Simulation summary

## 4H-silicon carbide [P63mc], Ni_Si, 4H polytype, charge state -2, S = 1, at the hexagonal Si site, approximately C_3v symmetry
PBEsol on HSE06 geometries results
total carbon spin population: 0.71 electrons
total nickel spin population: 1.12 electrons
total silicon spin population: 0.17 electrons

## aqueous [Fe(NH3)3(OH)(H2O)2]²⁺ ion, octahedral structure, 2S + 1 = 6
ωB97M-V/SMD//B3LYP-D4 with no outer waters results
E_HOMO: -10.544 eV
lowest virtual orbital energy ε_L (possibly a diffuse state): -1.152 eV
continuum solvation free energy ΔG_solv: -887.8 kJ/mol
molecular dipole moment referenced to the center of mass: 7.21 D

## LuAu3Al7 intermetallic [R-3c], r²SCAN geometry
r²SCAN+SOC + Boltzmann transport with a constant mean free path results
remark: the same calculation in r2SCAN missed its lab check; so anisotropic that a polycrystal's value can lie far from the mean
n_H(295 K) from the magnitude of the mean Hall coefficient: 0.707 ×10²² cm⁻³
μ_H(295 K) per nm of mean free path: 2.95 cm²/Vs

## Si(100)-2×1 fully covered by H–Si–Si–OH dimers with the same orientation along the row, reaction Mo(CO)6 → Mo(CO)5* + CO, 10 Pa gas pressure, 1.18 nm² cell
transition-state theory on optB88-vdW//r²SCAN+rVV10 results
remark: r2SCAN+rVV10 missed its lab check on sticking probabilities
log10 of net reaction events per site per second at 150 °C, disregarding competing reactions: -9.1
log10 of net reaction events per site per second at 250 °C, disregarding competing reactions: -7.4
log10 of net reaction events per site per second at 350 °C, disregarding competing reactions: -6.3
log10 of net reaction events per site per second at 450 °C, disregarding competing reactions: -5.4

## amorphous InGaZnO4 cooled from the melt at 3 K/ps, O atom (bonded to 2 In and 2 Zn; 3.09 Å from the defect) at an O vacancy holding one H (charge -1; as H on metal; the missing O was bonded to 2 In and 1 Ga; nearest metals Ga at 1.5 Å, In at 1.8 Å, In at 2.3 Å, Zn at 3.1 Å and Zn at 3.2 Å)
HSE06 on r²SCAN geometries results
remark: such values missed their lab check; a learned potential made the glass; it may ionize in a larger cell; metals trap two of the electrons, and in HSE06 such forms are almost never as stable as charge +1
nuclear quadrupole coupling constant C_Q of ¹⁷O: 2.61 MHz

## wurtzite Al0.83Sc0.17N alloyed with Gd at 12.5% of the cation sites, fully relaxed, one Al34Sc8Gd6N48 SQS, lowest unconstrained polarization switching pathway found for 48 f.u.
PBEsol results
remark: not checked against measurements
activation barrier for ferroelectric switching: 45.1 meV per formula unit

## amorphous In-Ga-Zn-O (In:Ga:Zn = 1:1:4), Ga atom (bonded to 5 O at 1.83 to 2.15 Å), pristine, quenched model 3
r2SCAN results
remark: such values missed their lab check; a learned potential made the glass
⁷¹Ga C_Q: 25.6 MHz
asymmetry parameter of the nuclear quadrupole interaction: 0.71

## bare wurtzite ZnO(10-10), etch step CH3Cl(g) → CH3 (on 1 O) + Cl (on 2 Zn) (CH3Cl breaking its C-Cl bond), 1.34 nm² cell
transition-state theory on r²SCAN+rVV10 results
remark: not checked against measurements
log10 of the reaction rate per free site in s⁻¹ from the gas phase at 1 Torr and 250 °C: -2.4
log10 of the reaction rate per free site in s⁻¹ from the gas phase at 1 Torr and 600 °C: -0.3
log10 of the rate constant in s⁻¹ for reaction from the adsorbed state at 25 °C: -7.8
log10 of the rate constant in s⁻¹ for reaction from the adsorbed state at 250 °C: 0.7
log10 of the rate constant in s⁻¹ for reaction from the adsorbed state at 600 °C: 5.3

## cubic boron arsenide [F-43m], In_B, neutral charge state
HSE06 results
remark: from a small supercell, whose images affect the defect strongly
isotropic on-site force constant of In: 18.3 eV/Å²

## hydroxylated α-Al2O3(0001), with 15.3 bridging OH per nm², C atom (in C4H12NSi; bonded to 3 H and C; one of 3 alike) of the adsorbed product of the step O-H* + SiH2(NHtBu)2 → O-SiH2(NHtBu)* + tBuNH2, coverage 0.73 per nm²
r²SCAN+rVV10 results
remark: the product may have lower forms
d(C–H): 1.09 Å
carbon–carbon bond length: 1.53 Å
perpendicular height above the outermost heavy atom of the adsorbate-free substrate: 4.8 Å

## rocksalt MgO, (111) film clamped to the lattice of TiN, space group Fm-3m
PBEsol results
remark: not checked against measurements; functionals give different space groups
computed E_gap: 4.7 eV

## amorphous In-Ga-Zn oxide (In:Ga:Zn = 2:1:2), O atom (bonded to 2 Ga and 1 Zn; 3.11 Å from the defect) at an O vacancy (charge 0; the missing O was bonded to 1 In, 1 Ga and 1 Zn; nearest metals Zn at 1.7 Å, In at 1.8 Å, Ga at 2.4 Å, Zn at 2.9 Å and In at 3.2 Å)
LAK on r²SCAN geometries results
remark: such values missed their lab check; a learned potential made the glass
nuclear quadrupole coupling constant C_Q of ¹⁷O: -4.69 MHz

## breakdown of CH2NC already adsorbed on molybdenum (110) into CH2* and CN*
harmonic transition-state theory on rev-vdW-DF2 results
remark: this method missed its lab check on barriers
log10 of the forward rate constant in s⁻¹ at 200 °C: 6.9
log10 of the forward rate constant in s⁻¹ at 300 °C: 8.0
log10 of the forward rate constant in s⁻¹ at 400 °C: 8.8
log10 of the reverse rate constant in s⁻¹ at 300 °C, per site at unit coverages: -4.1

## titanium nitride [Fm-3m], triangular-microfaceted close-packed step (B step) between N-terminated (111) terraces, unreconstructed single-layer step, vicinal (553) surface, terrace width 11.2 Å, most stable edge termination in PBEsol at mid-range chemical potentials, lowest-coordinated atom 3-fold N, deficit of 0.67 N atoms per period relative to bulk plus terraces, averaged over the 3-fold coordinated N atoms (cutoff 2.53 Å)
PBEsol results
atomic shift from the bulk-truncated position perpendicular to the vicinal plane (positive toward the vacuum): -0.16 Å
average relative bond-length change Δd/d_bulk: -9.3 %

## F adatom (on S face) on free-standing Janus 2H-MoSSe monolayer
dielectric-dependent range-separated hybrid r²SCAN results
preferred charge state when the Fermi level lies at the middle of the band gap: 0.00 e
upper limit of the stable charge-state range: 1 e
most negative stable charge state: -1 e

## SiH3SiH on the Si-terminated PtSi(011) surface (axes b < a < c)
rev-vdW-DF2 results
nearest-neighbour distance from adsorbate Si to surface Si: 2.46 Å
shortest Si–Pt bond length between adsorbate and surface: 2.52 Å
r_max(Si–H), adsorbate-internal bonds: 1.50 Å
r(Si–Si) within the adsorbate: 2.36 Å

## the gas-phase reaction NH3 + cyclo[CH2SiH2CH2SiH2] → CH3SiH2CH2SiH2NH2, second reactant: a molecular model of a carbosilane ring of two Si; surface modeled: a low-k organosilicate
PW6B95-D3(BJ)//ωB97X-D3(BJ) results
remark: not checked against measurements
enthalpy of reaction at 298 K: -123.5 kJ/mol

## copper dialuminide [I4/mcm], hop of a host Cu atom into an adjacent Cu vacancy, 2.4 Å hop along (0, 0, -0.5) in fractional coordinates
r²SCAN + a wind-force scattering model results
remark: this method missed its lab check
electromigration wind-force coefficient K, Z*_wind × ρ, with j parallel to the jump vector (negative = force in the direction of electron flow): -163 uOhm cm

## cubic aluminum arsenide, Co_Al, charge state -1, 3 unpaired electrons, free-carrier scattering neglected, defect concentration 1 × 10²⁰ cm⁻³, T = 300 K, RTA
HSE06 (partly with r²SCAN force constants) + T-matrix and Boltzmann transport results
remark: the same calculation in r2SCAN missed its lab check on dopants that give free carriers; the defect's scattering is probably a little low; leaves out scattering by the defect's spin or reorientation
vibrational frequency below which modes carry 50% of the phonon heat flux: 2.0 THz
phonon mean free path Λ corresponding to a normalized cumulative thermal conductivity of 50%: 290 nm

## the gas-phase dissociative ionization e⁻ + HfCl3Br → HfCl3 + Br⁺ + 2 e⁻
PBE0-D3(BJ)//ωB97X-D3(BJ) results
remark: not checked against measurements
thermochemical onset at 0 K: 16.26 eV

## OH-covered a-HfO2 with 6.7 OH nm⁻², reaction O-H* + O-Hf(NEtMe)3* → (O)2Hf(NEtMe)2* + HNEtMe (later ligand exchange; following O-H* + Hf(NEtMe)4 → O-Hf(NEtMe)3* + HNEtMe; the grafted Hf is bonded to two O and one OH of the surface), surface supercell of 1.19 nm²
r²SCAN+rVV10 results
remark: not checked against measurements; one patch of a glass that a learned potential made; other bonds change too
reaction energy to the separated products: 1.01 eV
E_des of the gaseous product: 1.16 eV

## polar orthorhombic (Pca21) Hf0.5Zr0.5O2 with Ti on 6.25% of the cation sites, uniform switching through the tetragonal structure, (111) film, ε_biax = -2%, one quasirandom Hf15Zr15Ti2O64 cell
r2SCAN results
remark: the same calculation in r2SCAN+rVV10 missed its lab check; real films switch at far lower fields
intrinsic E_c from the steepest slope of the path (forward): 10.0 MV/cm
homogeneous-switching coercive field from the path's steepest slope, backward: 9.0 MV/cm

## a 4-layer stack of WS2 in AbA CaC BcB CbC stacking, sites lettered from the bottom, anions in capitals
r²SCAN+rVV10 results
remark: not checked against measurements
average electrostatic potential at the atoms of layer 2 relative to those of layer 1 (layers numbered from the bottom): 60.7 mV
Δn_e transferred upwards from layer 1 to layer 2: -1.71 ×10¹² cm⁻²
average electrostatic potential at the atoms of layer 3 relative to those of layer 2 (layers numbered from the bottom): 54.5 mV
Δn_e transferred upwards from layer 2 to layer 3: -1.68 ×10¹² cm⁻²
average electrostatic potential at the atoms of layer 4 relative to those of layer 3 (layers numbered from the bottom): -7.1 mV
Δn_e transferred upwards from layer 3 to layer 4: 0.10 ×10¹² cm⁻²

## one In atom on an ideal, vacancy-free GaSe ML membrane (freestanding)
r²SCAN+rVV10 results
remark: this method missed its lab check
adsorption energy at the most stable site, relative to the isolated atom (positive = bound): 0.80 eV
energy at the penetration transition state, referenced to the free atom: 1.18 eV
ΔE at the most stable site vs. bulk In: 1.84 eV
transition-state energy of through-layer migration, bulk indium as reference: 3.83 eV